When the F_S defect (site 3 of 6) in HfTaSnS6 (P3m1) (1 out of 24) is calculated with r2SCAN+D3(BJ), the substitutional energy is -1.7 eV. We ran r2SCAN+SOC on the neutral Pd_Hf defect in MgHf2Pd9 (P4/mmm) (24-atom supercell) and found that its density of states within about 0.4 eV of the Fermi energy is 0.697 states/eV per atom. We ran rev-vdW-DF2 on InSnVBr6 (P312) and found that its highest spin magnetic moment among all atomic sites is 2.091 μ_B. We ran r2SCAN+D3(BJ) on HfZrS2Se2 (P2/m) and found that its unit-cell edge length a is 6.414 Å, its cell parameter along the b axis is 3.709 Å and its cell length c is 12.12 Å. We ran hybrid DFT (HSE06) on La2IrAg(11-20) (R-3m) (8.4-Å-thick slab) and found that its theoretical energy band gap is 0.0 eV. We ran DFT-PBEsol on Lu3ScIn2F14 (Imm2) and found that its volume is 16 Å³/atom. When the neutral Mn_Na defect (site 1 of 3) in Na2MnSiSe4 (P-4) (32-atom supercell) is calculated with DFT (r2SCAN), the average nearest-neighbor outward relaxation at the defect site is -0.225 Å and the maximum change in position of a host atom is 0.240 Å. We ran hybrid DFT (HSE06) on Sc3RuPt2 (P-3m1) (remark: doubtful: it includes the strain energy of another functional's geometry) and found that its ΔE_f is -1.2 eV per atom. When the Zr_Ti defect (4-fold site) in Ti8C5 (R-3m) (12.5% Zr substitution) is calculated with hybrid DFT (HSE06), the density of states within about 0.4 eV of the Fermi energy is 0.338 states/eV per atom. We ran WC on the Au_Rh defect (site 1 of 4) in Rh8Pt3 (C2/m) (1 out of 24) and found that its density of states within about 0.4 eV of the Fermi energy is 1.549 states/eV per atom. When η-AuSn4 (Ccce) is calculated with DFT (r2SCAN), the ΔE_f is 0.0 eV per atom. Experimentally, AuSn4 (phase not stated) has a formation enthalpy of -9.25 kcal/mol, or -0.0802 eV/atom (298.15 K). We ran SCAN+rVV10 on a neutral Mg vacancy (site 1 of 3) in CaMg6VO8 (P4/mmm) (32-atom cell, from the pure elements) (remark: doubtful: it includes the strain energy of another functional's geometry) and found that its E_f is 5.5 eV. We ran DFT (r2SCAN) on the neutral W_Ta defect in TaW2Mo5 (I4/mmm) (32-atom supercell) and found that its density of states within about 0.4 eV of the Fermi energy is 0.468 states/eV per atom. When the neutral B_i defect in LaTiGe3 (P63/mmc) (30-atom supercell) is calculated with mBEEF, the density of states within about 0.4 eV of the Fermi energy is 0.387 states/eV per atom. When Sr3Au2Pb4 (C2/m) is calculated with DFT-PBEsol, the bulk modulus B is 42 GPa. We ran hybrid DFT (HSE06) on the neutral V_Pd defect (next to 2 Ca and 10 Pd) in CaPd7 (Fm-3m) (32-atom supercell) and found that its density of states within about 0.4 eV of the Fermi energy is 0.810 states/eV per atom.